Simulation summary

Calculations on the reaction O-AlMe(OiPr)* + H → O-Al(OiPr)* + CH4 (ligand's removal by a hydrogen atom; following O-H* + AlMe2(OiPr) → O-AlMe(OiPr)* + CH4; the grafted Al is bonded to one O and one OH of the surface) on SiO2(101) surface (α-cristobalite) bearing 4.9 OH/nm² as single silanols (surface cell area 1.63 nm²) with transition-state theory on HSE06-D3(BJ)//r²SCAN+rVV10 (remark: not checked against measurements) yield a lg(r/s⁻¹) per free surface site, gas → TS, 1 Torr, 100 °C of -8.4, a lg(r/s⁻¹) per free surface site, gas → TS, 1 Torr, 200 °C of -5.8, a lg(r/s⁻¹) per free surface site, gas → TS, 1 Torr, 300 °C of -4.1 and a lg(r/s⁻¹) per free surface site, gas → TS, 1 Torr, 400 °C of -2.9.
Calculations on the etch step (*Si)2(*SiCl)SiCl + CF2(g) → (*Si)(*SiCl)SiCl-CF2-*Si (CF2 inserting into the Si-Si back bond) on (2×1) Si(100) with one chlorine atom chemisorbed on each atom of the surface dimers (1.18 nm² supercell) with transition-state theory on HSE06-D3(BJ)//r²SCAN+rVV10 (remark: r2SCAN+rVV10 missed its lab check on barriers) yield a common logarithm of the rate in s⁻¹ per empty site for crossing the barrier from the gas at 1 Torr and 25 °C of -8.6, a common logarithm of the rate in s⁻¹ per empty site for crossing the barrier from the gas at 1 Torr and 250 °C of -4.7, a common logarithm of the rate in s⁻¹ per empty site for crossing the barrier from the gas at 1 Torr and 600 °C of -2.4 and a log₁₀ of the surface reaction rate constant k (s⁻¹) from the adsorbed state at 25 °C of -0.2.